Simulation summary

At the r2SCAN level, Fe on Ga's site next to interstitial Be in wurtzite GaN (P63mc) (charge +1, Cs symmetry, local vibrational mode: the 2nd highest of 7) (remark: may lie within the host's longitudinal optical band) shows a harmonic wavenumber of 782 cm-1. At the RPBE//rev-vdW-DF2 level, the reaction Ni(CH3N(CH3)CH2C(CH3)O)* → Ni* + CH3N(CH3)CH2C(CH3)O* on Al-terminated NiAl(100) (remark: this method puts whole depositions too far uphill) shows a reaction energy (each species adsorbed separately) of -0.32 eV. According to r2SCAN, substitutional carbon (C_O) with additional hydrogen near the a-SiO$_2$/a-InGaZnO$_4$ heterointerface (d$_{int}$ = 2.5 Å (in a-InGaZnO$_4$, from interface #2)) (remark: one site in one model; the passivant doesn't stay bonded at the defect; this method missed its lab check) has a O-H bond length (charge state +7) of 1.021 Å, a harmonic O-H stretch wavenumber (charge state +7) of 2652 cm-1, a harmonic O-D stretch wavenumber (charge state +7) of 1931 cm-1 and an anharmonic O-D stretch wavenumber (charge state +7) of 1606 cm-1. According to r2SCAN+rVV10, 4-layer GaS with AbbA BccB CbbC AccA stacking (stacking notation starts at the bottom, capitals mark anions) (remark: not checked against measurements) has a mean electrostatic potential at layer 2's atoms minus layer 1's (from the bottom) of -4.1 mV, an electron transfer upward from layer 1 to layer 2 of 0.49 ×10¹² cm⁻², a mean electrostatic potential at layer 3's atoms minus layer 2's (from the bottom) of 0.0 mV, an electron transfer upward from layer 2 to layer 3 of 0.00 ×10¹² cm⁻², a mean electrostatic potential at layer 4's atoms minus layer 3's (from the bottom) of 4.1 mV and an electron transfer upward from layer 3 to layer 4 of -0.49 ×10¹² cm⁻². At the RPBE//r2SCAN+rVV10 level, the etch step *TaOCl + *Cl → TaOCl2(g) (the Ta is an adatom, and takes Cl from the terrace) on Ta(110) with 3.3 Cl per nm² on its terrace (1.23 nm² cell) (remark: not checked against measurements; the open-shell product is less sure) shows a reaction energy (to the separated products) of 3.43 eV, a desorption energy of the gaseous product of 2.44 eV and a desorption energy of the gaseous product (from its lowest adsorbed form found) of 2.84 eV. At the transition-state theory on HSE06-D3(BJ)//r2SCAN+rVV10 with a ωB97M-V cluster correction level, the etch step (*O)Si(OH)3 + H2O(g) → *OH + Si(OH)4(g) (H2O breaking the last Si-O back bond; once the site has reacted with 2 H2O) on hydroxylated α-quartz SiO$_2$(10$\bar{1}$0) with 7.6 vicinal silanols nm⁻² (1.31 nm² supercell) (remark: r2SCAN+rVV10 missed its lab check on barriers; the products lie above the transition state) shows a log10 of the rate of crossing the barrier in s⁻¹ (from the gas at 1 Torr, per free site, 250 °C) of -5.4, a log10 of the rate of crossing the barrier in s⁻¹ (from the gas at 1 Torr, per free site, 600 °C) of -2.3, a log10 of the rate constant of crossing the barrier in s⁻¹ (from the adsorbed state, 25 °C) of -11.4, a log10 of the rate constant of crossing the barrier in s⁻¹ (from the adsorbed state, 250 °C) of -0.7 and a log10 of the rate constant of crossing the barrier in s⁻¹ (from the adsorbed state, 600 °C) of 4.9. According to r2SCAN+rVV10, one Ne atom in ZnSnO$_3$ (amorphous) (at one cell's bottleneck, in a ring of 2 Sn, 4 Zn and 6 O atoms, centred 1.44 Å from the nearest atom of the undisturbed glass, closest contact Ne to O 2.18 Å) (remark: not checked against measurements; a learned potential made the glass; bonds of the glass change; the energy may include a settling of the glass) has a barrier to diffusion (highest point of the easiest path through the glass, relative to the lowest site) of 2.31 eV. According to BEEF-vdW on rev-vdW-DF2 geometries, an ordered monolayer of the phosphonic acid C11H25O3P (R-PO(OH)2 → RPO3H* + H*, R = undecyl, H* on a surface anion) on clean wurtzite ZnO(10$\bar{1}$0) (remark: not checked against measurements; a small difference, which magnifies errors; at one density or more, a proton has passed between the heads, so the equation gives their average form) has a reaction energy per added molecule (on going from 2.98 to 3.98 per nm², negative if favourable) of -2.0 eV. At the r2SCAN+rVV10 level, the reaction Br* + H* → HBr(g) (recombinative desorption) at facing atoms of two dimer rows (Si-Br and Si-H) on otherwise H-covered Si(001)-2×1 (2.36 nm² cell) shows a change in the cell's outward dipole (after the step, with any gaseous product gone, from the surface before the step) of 0.12 e Å. According to LC-ωPBE-D3(BJ)/SMD//B3LYP-D4, the aqueous cleavage of the Sc-O bond of Sc(OH)2(H2O)-OSi(OH)3 (a cluster model of a silicate of Sc) by H3PO4 (3 further explicit waters, etchant at 1 mol/L, a path on which the metal first binds the new group) (remark: this method missed its lab check; includes the metal's uptake of water; the metal may hold too few waters; forms with a further bridge, which can be much lower, were left out) has a Gibbs energy of the reactant complex relative to the separated reactants (25 °C) of -86.5 kJ/mol, a Gibbs energy of the first transition state relative to the separated reactants (Sc-O forms, 25 °C) of -64.5 kJ/mol, a Gibbs energy of the first intermediate relative to the separated reactants (with the bond whole and a new group other than water on the metal, 25 °C) of -118.9 kJ/mol, a Gibbs energy of the second transition state relative to the separated reactants (H transfer, 25 °C) of -79.5 kJ/mol, a Gibbs energy of the second intermediate relative to the separated reactants (with the bond whole and a new group other than water on the metal, 25 °C) of -82.6 kJ/mol and a Gibbs energy of the third transition state relative to the separated reactants (Sc-O breaks, 25 °C) of -69.0 kJ/mol. According to r2SCAN+rVV10, one Ar atom in MgSiO$_3$ (amorphous) (static geometry at the minimum-energy site of one simulation cell, centre 2.47 Å from the closest atom of the guest-free glass, closest contact Ar···O = 2.74 Å) (remark: a learned potential made the glass; bonds of the glass change) has a harmonic wavenumber of the guest with the glass held still (highest mode) of 200 cm-1, a harmonic wavenumber of the guest with the glass held still (2nd highest mode) of 140 cm-1 and a harmonic wavenumber of the guest with the glass held still (3rd highest mode) of 100 cm-1. According to ωB97M-V/C-PCM//B3LYP-D4, the aqueous cleavage of the Si-O bond of Si(OH)3-OSn(OH)3 (a cluster model of a silicate of Sn) by OH⁻ (3 further explicit waters, etchant at 1 mol/L, associative path) (remark: this method missed its lab check; the metal has fewer neighbors than in many solids, so may react far more easily than its film; the metal may hold too few waters; forms with a further bridge, which can be much lower, were left out) has a Gibbs energy barrier at 25 °C (largest rise from the reactants or any minimum reached first) of 72.4 kJ/mol and a log10 of the Eyring rate per bond in s⁻¹ (25 °C, 1 mol/L of etchant) of 0.1. According to r2SCAN, an O atom (bonded to 1 In and 2 Ga; 2.63 Å from the defect) at an O vacancy (charge 0; the missing O was bonded to 1 In and 3 Ga; nearest metals Ga at 1.5 Å, Ga at 2.0 Å, Ga at 2.4 Å, In at 2.5 Å and Ga at 3.2 Å) in non-crystalline In–Ga–Zn oxide with [In]:[Ga]:[Zn] = 1:4:1 (remark: not checked against measurements; a learned potential made the glass; with the core hole its sign may differ) has an initial-state O 1s binding-energy shift (relative to its element's mean in the defect-free film) of 0.19 eV and an initial-state O 1s binding-energy shift (relative to the same atom without the defect) of 0.14 eV. According to r2SCAN on HSE06 geometries, Hg$_{Al}$ in AlN (charge +1, spin 1, about Cs symmetry, nucleus: Al with 4 N at 1.87 to 1.90 Å, 3.84 Å from the atom with the most spin, mean of 2 alike) (remark: the isotropic part lacks core polarization) has an isotropic ²⁷Al hyperfine coupling a of -3.11 MHz and an axial ²⁷Al hyperfine coupling b (A∥ = a + 2b) of 0.55 MHz. At the r2SCAN+rVV10 level, Pd on In's site in In3AlAs4 (P-43m) (an ordered alloy) (remark: this charge state isn't settled) shows a distance from the Pd atom to its nearest neighbour, As (charge +1) of 2.44 Å, a displacement of the Pd atom from the lattice site (charge +1) of 0.08 Å, a distance from the Pd atom to its nearest neighbour, As (charge -1) of 2.46 Å and a displacement of the Pd atom from the lattice site (charge -1) of 0.01 Å. According to harmonic transition-state theory on RPBE//rev-vdW-DF2, the reaction SiCl3OH* → SiCl3* + OH* on Si-terminated tetragonal WSi2(112) precovered with 12.9 O per nm² (1.24 nm² cell) (remark: the surface itself rearranges; the layer rearranges into a higher form than its reference, and a lower one may exist; may include a further rebuilding of the surface; only an estimate, as no saddle converged) has a log10 of the backward rate constant in s⁻¹ (300 °C, per site at unit coverages) of -1.8.